Calculated properties

fluorine diffusion along the Σ11 (113)[1-10] symmetric tilt grain boundary in face-centered cubic rhodium by r2SCAN (remark: this method missed its lab check) → segregation energy referenced to the solute's lowest-energy site in bulk Rh (negative values favor segregation) -0.81 eV
IGZO (P2/m, no. 10), defect pair of lithium at the zinc position and tungsten at the indium position, Ga and Zn ordered in rows, charge +1, spin 1/2, on the In site with 6 O at a mean 2.19 Å, about C1 symmetry, nucleus: Ga with 5 O at 1.84 to 2.11 Å, 3.6 Å from the atom with the most spin by PBEsol on HSE06 geometries (remark: sensitive to the k-mesh) → ⁶⁹Ga nuclear quadrupole coupling eQV_zz/h 22.6 MHz, Voronoi atomic spin population ρ 0.002 electrons
α-quartz SiO2 (10-10) slab, vicinal silanol coverage 7.6 nm⁻², etch step (*O)2Si(OH)2 + H2O(g) → (*O)Si(OH)3 + *OH (H2O breaking the Si-O back bond, with a neighbouring group of the surface as the proton's relay; once the site has reacted with 1 H2O), lateral cell size: 1.31 nm² by r²SCAN+rVV10 → lower bound for the imaginary wavenumber at the transition state 925 1/cm
In-Ga-Zn oxide (amorphous, 10:1:1 metal atomic ratio), O atom (bonded to 2 In and 1 Ga at 1.87 to 2.51 Å), sample 6, generated by quenching, no defect introduced by LAK on r²SCAN geometries (remark: such values missed their lab check; a learned potential made the glass) → C_Q(¹⁷O) 3.86 MHz
hydrogen-passivated Si0.5Ge0.5(100)-2×1 surface with a single H bonded to every dimer atom, etch step (*Si)SiH3 + *Ge-H → *Si-*Ge + SiH4(g) (SiH4 leaving, with a neighbour's H; once the site has reacted with 2 H2), 1.22 nm² cell, at the silicon atom that initially has bonds of 1.48, 1.49 and 1.49 Å to hydrogen and 2.35 Å to silicon and loses the 2.35 Å bond by r²SCAN+rVV10 (remark: its k-points omit Γ, so the gap may be too wide; may include the relief of strain in an etched pit; one random arrangement of the alloy) → position of the slab's highest occupied electronic level after the step and loss of any gaseous product (vacuum level set to zero) -5.05 eV, lowest unoccupied eigenvalue of the reacted slab, referenced to the vacuum level, with no gas-phase products present -3.91 eV
bilayer of GaSe-type GaInS2 (S-Ga-In-S from the bottom) on PtSe2 sliding from AbC AccA to AbC BaaB stacking, sites labeled bottom to top, uppercase for anions and lowercase for cations, strained to the same lattice parameter by optB86b-vdW (remark: not checked against measurements; sensitive to the choice of valence shells) → interlayer binding energy (in AbC BaaB stacking) 20.35 meV/Å², activation energy for interlayer sliding from AbC BaaB stacking 20.59 meV per unit cell, sliding barrier per area (out of AbC BaaB stacking) 1.721 meV/Å², per-cell sliding energy barrier out of AbC AccA stacking 18.66 meV per unit cell, peak interlayer shear stress (out of AbC BaaB stacking) 392 MPa
clean (10-10)-oriented AlN surface, surface Al atom (bonded to 3 N, and to F of the adsorbate; 0.1 Å above the adsorbate-free surface's top heavy atom; one of 2 alike) beside intact adsorbed BF3, surface coverage 1.08 nm⁻² by HSE06 ΔSCF on r²SCAN+rVV10 geometries (remark: its lab check passed, but had no case like this; at best metastable, as a reacted form is lower; a bond of the surface opens) → XPS chemical shift of Al 2p3/2 from the substrate component 0.76 eV
clean (110)-oriented InP surface, Cl atom (bonded to Mo; Cl-Mo 2.28 Å) of intact adsorbed MoO2Cl2, surface coverage 0.68 nm⁻² by r²SCAN ΔSCF on r²SCAN+rVV10 geometries (remark: not checked against measurements) → initial-state term of ΔEB(Cl 2p3/2) relative to Cl attached to Mo in MoO2Cl2 gas -0.99 eV
the reaction Si2H6* + Cl* → SiH3SiH2* + HCl* on Si-terminated NiSi2(111) precovered with 8.7 Cl per nm², 1.15 nm² cell by optB88-vdW//rev-vdW-DF2 (remark: the same calculation in rev-vdW-DF2 missed its lab check on clean surfaces' barriers; the barrier may be too high, as the path starts above the reactants' lowest state; the surface itself rearranges; the layer rearranges into a higher form than its reference, and a lower one may exist; a lower path, on which other bonds change too, may exist) → change in transition-state energy from the clean surface, with both energies relative to the gas 2.56 eV
hafnia (Pca2_1, no. 29), defect pair of interstitial oxygen and interstitial oxygen, charge -1, spin 1/2, about C1 symmetry, nucleus: O with 3 Hf at 2.03 to 2.29 Å, 4.03 Å from the atom with the most spin by r²SCAN on HSE06 geometries (remark: this charge is never the stable one; the electron may be partly the host's own; in a test radical the isotropic part was over 25% off the all-electron value) → a_iso(¹⁷O) -6.07 MHz, ¹⁷O dipolar hyperfine coupling T (A∥ = a_iso + 2T) -5.70 MHz
a free-standing (001) film of 10 cation layers cut from rutile (P42/mnm) TiO2, 2×2 cell, with 8 HF taken up on each face per 84 Å² cell by r²SCAN+rVV10 (remark: not checked against measurements; sensitive to the arrangement of H) → mean cation–anion bond length in cation layer 7 (numbered from the higher-vacuum-level side) 1.952 Å, mean cation–anion bond length in cation layer 8 (numbered from the higher-vacuum-level side) 1.950 Å, mean cation–anion bond length in cation layer 9 (numbered from the higher-vacuum-level side) 1.937 Å, mean cation–anion bond length in cation layer 10 (numbered from the higher-vacuum-level side) 1.898 Å
hexagonal lanthana (P-3m1, no. 164), defect pair of zirconium at the lanthanum position and the oxygen vacancy, charge +2, spin 1/2, on the O site with 4 La at a mean 2.39 Å, about C3v symmetry, nucleus: La with 7 O at 2.35 to 2.93 Å, 3.82 Å from the atom with the most spin, mean of 6 alike by HSE06 (remark: hardly checked against measurements for such a metal; the orbital term is left out, and may be large; the isotropic part lacks core polarization) → eigenvalue of the ¹³⁹La hyperfine interaction tensor with the smallest absolute value 10.2 MHz, lanthanum-139 principal hyperfine constant A2 (second largest in magnitude) 10.4 MHz, ¹³⁹La A-tensor principal component (largest in magnitude) 11.1 MHz
the gas-phase protolysis ZrCl2I2 + HI → ZrClI3 + HCl by ωB97X-D3(BJ) → length of the newly formed Zr–I bond in the first product 2.64 Å, Mayer bond order between the newly bonded Zr and I atoms in the first product 1.22, partial atomic charge (Hirshfeld) on Zr in product 1 0.41 e, length of the newly formed H–Cl bond in the second product 1.28 Å, Mayer bond index for the H-Cl bond formed in the second product 0.99
polar orthorhombic (Pca21) Hf0.5Zr0.5O2 with Sr on 3.12% of the cation sites, compensating vacancies on 1.56% of the O sites and uncompensated vacancies on 1.56% of the O sites, stress-free, one quasi-random Zr16Hf15SrO62 cell, uniform polarization reversal with oxygen crossing the cation planes, through Pbcm by r2SCAN (remark: the same calculation in r2SCAN+rVV10 missed its lab check; real films switch at far lower fields) → intrinsic coercive field for forward switching, from the steepest slope of the energy path 17.1 MV/cm, Ec,int from the path's maximum slope, backward direction 17.3 MV/cm
In-Ga-Zn oxide (amorphous, 3:1:1 metal atomic ratio), O atom (bonded to 2 In and 2 Ga; 3.01 Å from the defect) at an O vacancy holding two H (charge +2; as one H on metal and a hydroxyl; the missing O was bonded to 2 In and 1 Ga; nearest metals Ga at 1.7 Å, In at 2.3 Å, In at 2.9 Å, In at 3.3 Å and Zn at 3.4 Å) by LAK on r²SCAN geometries (remark: such values missed their lab check; a learned potential made the glass; includes a lasting rearrangement of the glass) → C_Q(¹⁷O) 4.36 MHz
wurtzite-phase GaN(0001) capacitor with SrO-terminated SrVO3(001) top and bottom electrodes shorted together, 8-cation-plane slab, perovskite SrVO3 (cubic phase) strained in plane to fit the ferroelectric, abrupt interfaces, no domain walls by r²SCAN+rVV10 (remark: this method missed its lab check; an electrode reconstructed; sensitive to spin; carriers spilled into the film in r2SCAN+rVV10, so barriers and fields reflect a pinned band edge, not the interface; includes any change in the interface's bonding) → electron barrier with polarization pointing away from the electrode minus that with it pointing toward the electrode 3.00 eV, effective screening length of the metal–ferroelectric interface 0.114 Å
β-Si3N4(0001) terminated with 6.0 NH2 and 6.0 NH groups per nm², reaction N-SiI3* + NH3 → N-SiI2(NH2)* + HI (co-reactant's ligand exchange; following N-H* + SiI4 → N-SiI3* + HI; the grafted Si is bonded to one NH of the surface), computational cell spanning 1.50 nm^2 by RPBE//r²SCAN+rVV10 (remark: r2SCAN+rVV10 missed its lab check on barriers) → activation energy Ea measured from the adsorbed state 0.58 eV, energy of the transition state with respect to the infinitely separated reactants 0.67 eV, Ea,rev from an intermediate 0.95 eV, overall barrier Eb (biggest climb from any state to a downstream state, up to and including desorption) 0.67 eV
rhenium (P6_3/mmc, no. 194), oxygen at an interstitial site, O2 partial pressure of 1 bar, provided no compound precipitates by PBEsol on rescaled r²SCAN geometries (remark: the same calculation in r2SCAN missed its lab check on heats of solution) → base-10 logarithm of the solid solubility of oxygen at 100 °C in atoms per matrix atom -6.7, base-10 logarithm of the solid solubility of oxygen at 400 °C in atoms per matrix atom -5.9, base-10 logarithm of the solid solubility of oxygen at 800 °C in atoms per matrix atom -5.4
one Cl atom on free-standing monolayer h-BN with a four-atom hole (one B and its three neighbours), at the transition state for permeation by HSE06-D3(BJ) on r²SCAN+rVV10 geometries (remark: bonds of the sheet break open) → total magnetic moment 1 μ_B, calculated Γ–Γ electronic gap with 68 membrane atoms per supercell 0.35 eV
complexation equilibrium [Ru(H2O)6]²⁺ + Br⁻ ⇌ [RuBr(H2O)5]⁺ + H2O in water by ωB97M-V/SMD//B3LYP-D4 with 12 explicit outer waters plus a DLPNO-CCSD(T) correction found without them (remark: the same calculation in ωB97M-V/SMD missed its lab check; the method's mean absolute error on like measurements is 2.3 log units; a structure keeps a stray imaginary mode) → log10 K_assoc at T = 25 °C 2.2
isolated Co(ads) on biaxially strained Cu(111) (ε = −3%, compressive) by r²SCAN+rVV10 → closest Cu separation at the diffusion saddle point (lowest-barrier hop) 2.34 Å, adatom height at the transition state of the easiest hop, relative to the clean surface's outermost atom 1.85 Å, QTAIM (Bader) charge at the saddle point of the lowest-barrier hop 0.25 e, magnitude of the adatom's Hirshfeld magnetic moment (spin only) at the easiest hop's transition state 2.11 μ_B
P21/c Hf0.75Zr0.25O2 with 12.5% of the cations replaced by Gd, charge-balanced by O vacancies at 3.12% site concentration, cell and ions relaxed to zero stress, single Hf21Zr7Gd4O62 SQS cell by r²SCAN+rVV10 → average effective coordination number of O 3.4, average length of bonds to O 2.139 Å
ordered Hf0.5Zr0.5O2 (Pc, no. 7), defect pair of carbon at the oxygen position and fluorine at the oxygen position, polar orthorhombic phase, Hf and Zr in alternate (001) planes, charge -2, spin 1/2, on the O site with 1 Hf and 2 Zr at a mean 2.11 Å and the O site with 2 Hf and 2 Zr at a mean 2.19 Å, about C1 symmetry, nucleus: Hf with 7 O at 2.05 to 2.26 Å, 3.23 Å from the atom with the most spin by DD-PBE0 on HSE06 geometries → Voronoi atomic spin population ρ 0.077 electrons
bare GaN (10-10) slab subjected to +1.5% in-plane strain, reaction Ga(CH3)3(g) → Ga(CH3)2* + CH3* (dissociative adsorption; Ga(CH3)2 goes to the N atom and CH3 to the Ga atom) at two bonded surface atoms (bare Ga and bare N), 1.35 nm² simulation cell by r²SCAN+rVV10 → ΔZPE_ads before reaction 0.03 eV, ΔZPE of reaction (separated reactants → product) 0.07 eV